Computed values

IGZO (space group R3m), substitutional Li on the In site, modeled as ordered, charge state q = -2 by r²SCAN (remark: rough, as an atom is too loosely held to be harmonic) -> minimum principal value of the onsite force-constant tensor Φ_ii of the lithium atom 1.4 eV/Å², middle eigenvalue of the on-site force-constant matrix of Li 2.2 eV/Å², maximum principal value of the onsite force-constant tensor Φ_ii of the lithium atom 2.2 eV/Å²
rock-salt magnesia, Li interstitial, net charge +1 e by HSE06 -> on-site IFC of Li (isotropic) 14.4 eV/Å²